Computed values

formula & space group & case & functional & theoretical lowest direct bandgap [eV] \\
\hline
AsNO & P3₂ & on the lattice of PNO & RS-DDH & 5.285 \\